First-principles data

Task: estimate the one-shot HSE06 on r²SCAN+rVV10 orbitals and geometries result for an unsupported (-111) nanosheet comprising 6 cationic layers of m-ZrO2 (P21/c) (2 Zr replaced by Gd in the middle of the film, with 1 O vacancy, per 44 Å² cell, no adsorbates) (remark: not checked against measurements; the k-mesh can miss a band edge; 4f levels left out).
Answer: IE (higher-E_vac face) 7.61 eV, ionization energy of the surface with the lower vacuum level 7.15 eV, E_vac − E_CBM at the surface with the higher vacuum level 2.91 eV, lower-vacuum-level-side electron affinity 2.45 eV and calculated electronic band gap (counting any surface states) 4.7 eV

Task: estimate the one-shot HSE06 on r²SCAN+rVV10 orbitals and geometries result for a free-standing (001) slab of polar orthorhombic (Pca21) Hf0.5Zr0.5O2 with 8 cation layers (spontaneous polarization along c, Hf/Zr/Hf/Zr plane sequence, 2 H2O/26 Å² adsorbed on each face, 1 H⁺/26 Å² shifted from the + face to the − face) (remark: not checked against measurements; sensitive to the arrangement of H; the k-mesh can miss a band edge).
Answer: ionization energy (IE) of the surface toward which the polarization points 6.77 eV, ionisation potential at the negatively polarised face 6.05 eV, electron affinity (EA) on the face with positive polarisation charge 1.18 eV, χ (P⁻ surface) 0.46 eV and calculated electronic band gap (counting any surface states) 5.6 eV

Task: estimate the r²SCAN+rVV10 result for a free-standing (112)-oriented anatase TiO2 film (I41/amd, 6 cation layers thick) (H2O uptake: 1 per 29 Å² per face) (remark: not checked against measurements; sensitive to the arrangement of H; the k-mesh can miss a band edge).
Answer: average ionization potential of the two surfaces 7.32 eV, χ (mean of both faces) 4.63 eV and calculated electronic band gap (counting any surface states) 2.7 eV

Task: estimate the r²SCAN+rVV10 result for a free-standing (0001) film of 7 cation layers cut from α (corundum, R-3c) Al2O3 (indexed on a 4.8 × 4.8 × 13.0 Å cell, 2×2 cell, bare, doped with 1 Y for Al per 78 Å² cell, dopants in the middle layers) (remark: not checked against measurements; the k-mesh can miss a band edge).
Answer: IE (higher-E_vac face) 6.68 eV, ionization energy of the surface with the lower vacuum level 6.30 eV, E_vac − E_CBM at the surface with the higher vacuum level 1.61 eV, lower-vacuum-level-side electron affinity 1.23 eV and calculated electronic band gap (counting any surface states) 5.1 eV

Q: What does one-shot HSE06 on r²SCAN+rVV10 orbitals and geometries give for free-standing rs-MgO(100) (bulk space group Fm-3m, thickness of 8 cation layers) (-2% in-plane biaxial strain, unpassivated) (remark: this method missed its lab check; the k-mesh can miss a band edge)?
A: The ionization energy from the bulk VBM averaged over both surfaces is 6.17 eV.

Q: What does HSE06 on r²SCAN+rVV10 geometries give for a free-standing (101) film of 8 cation layers cut from polar orthorhombic (Pca21) HfO2 (polar axis c, with 1 HF taken up on each face per 36 Å² cell) (remark: not checked against measurements; sensitive to the arrangement of H; the k-mesh can miss a band edge)?
A: The ionization energy (IE) of the surface toward which the polarization points is 6.25 eV, the ionisation potential at the negatively polarised face is 9.03 eV, the electron affinity (EA) on the face with positive polarisation charge is 1.93 eV, the χ (P⁻ surface) is 4.71 eV and the calculated electronic band gap (counting any surface states) is 4.3 eV.

Task: estimate the r²SCAN+rVV10 result for a free-standing (0001) film of 8 cation layers cut from α (corundum, R-3c) Al2O3 (indexed on a 4.8 × 4.8 × 13.0 Å cell, at +2% biaxial strain, bare) (remark: not checked against measurements; the k-mesh can miss a band edge).
Answer: average ionization potential of the two surfaces 6.97 eV, χ (mean of both faces) 1.35 eV and calculated electronic band gap (counting any surface states) 5.6 eV

Task: estimate the one-shot HSE06 on r²SCAN+rVV10 orbitals and geometries result for a free-standing wurtzite (P6_3mc) GaN(11-20) slab with 10 cation layers (HF uptake: 1 per 29 Å² per face) (remark: not checked against measurements; sensitive to the arrangement of H; the k-mesh can miss a band edge).
Answer: average ionization potential of the two surfaces 7.51 eV, χ (mean of both faces) 4.39 eV and calculated electronic band gap (counting any surface states) 3.1 eV

Task: estimate the r²SCAN+rVV10 result for a free-standing (100) slab of polar orthorhombic (Pca21) Hf0.5Zr0.5O2 with 6 cation layers (polar axis c, Hf and Zr in alternate planes, 1×2 cell, bare, doped with 1 Ti for Hf per 51 Å² cell, dopants in the second cation layer at the face with the lower vacuum level before doping) (remark: not checked against measurements; the k-mesh can miss a band edge).
Answer: ionisation energy (face with the higher vacuum level before doping) 7.58 eV, ionisation energy (face with the lower vacuum level before doping) 7.43 eV, electron affinity (face with the higher vacuum level before doping) 4.36 eV, electron affinity (face with the lower vacuum level before doping) 4.21 eV and calculated electronic band gap (counting any surface states) 3.2 eV

Task: estimate the r²SCAN+rVV10 result for a free-standing wurtzite (P6_3mc) AlN(10-10) slab with 6 cation layers (3-by-2 cell, both faces clean) (remark: the same calculation in HSE06 missed its lab check; the k-mesh can miss a band edge).
Answer: ionization energy from the bulk VBM averaged over both surfaces 6.26 eV

Q: What does HSE06 on r²SCAN+rVV10 geometries give for a free-standing (011) slab of polar orthorhombic (Pca21) ZrO2 with 8 cation layers (polar axis ∥ c, 1 × (O → N at the P+ surface, O → F at the P− surface)/38 Å²) (remark: this method missed its lab check; the k-mesh can miss a band edge)?
A: The ionization energy from the bulk VBM at the positive polar surface is 7.13 eV and the bulk-referenced IP on the negative side of the polarization is 7.12 eV.

Task: estimate the one-shot HSE06 on r²SCAN+rVV10 orbitals and geometries result for C2/m β-Ga2O3 as a free-standing (001) film of 6 cation layers (12.2 × 3.0 × 5.8 Å cell setting, 2×1 lateral supercell, uptake of 2 H2O per 37 Å² of each surface) (remark: this method missed its lab check; sensitive to the arrangement of H; the k-mesh can miss a band edge).
Answer: ionization energy from the bulk VBM averaged over both surfaces 7.87 eV

Task: estimate the one-shot HSE06 on r²SCAN+rVV10 orbitals and geometries result for a freestanding rutile-type GeO2 (P42/mnm) nanosheet with (101) faces and a thickness of 2 cation layers (zero adsorbate coverage) (remark: not checked against measurements; the film left that phase as it relaxed, and what it became depends on the search; the k-mesh can miss a band edge).
Answer: average ionization potential of the two surfaces 9.39 eV, χ (mean of both faces) 4.16 eV and calculated electronic band gap (counting any surface states) 5.2 eV

Q: What does r²SCAN+rVV10 give for a freestanding rutile-type SnO2 (P42/mnm) nanosheet with (101) faces and a thickness of 6 cation layers (uncapped, lattice free to relax in plane, pre-relaxation areas) (remark: not checked against measurements; the k-mesh can miss a band edge)?
A: The average ionization potential of the two surfaces is 7.62 eV, the χ (mean of both faces) is 6.13 eV and the calculated electronic band gap (counting any surface states) is 1.5 eV.

Task: estimate the r²SCAN+rVV10 result for a free-standing (0001) film of 5 cation layers cut from layered hexagonal (P63/mmc) ZnO (indexed on a 3.4 × 3.4 × 4.4 Å cell, bare) (remark: the same calculation in HSE06 missed its lab check; the k-mesh can miss a band edge).
Answer: ionization energy from the bulk VBM averaged over both surfaces 5.69 eV